Computed values

TiAlNb5Ru7 (Amm2), +3% uniaxial strain along [010] by DFT (LDA) => theoretical Eg 0.00 eV
Pb2TeS (R-3m) by DFT-PBE => theoretical Eg 0.54 eV